DFT results

According to DFT (PBE), a neutral gallium vacancy defect in GaAl2P2As [No. 156] (24-atom supercell) has an average outward displacement of the defect's nearest neighbors of -0.171 angstrom and a largest atomic shift in the host crystal of 0.199 angstrom. According to DFT (PBE), a (010) slab of CuCoSi2 [No. 31] (10.3 Å thick) has an electronic density of states near the Fermi level (within about 0.2 eV) of 0.429 states/eV per atom.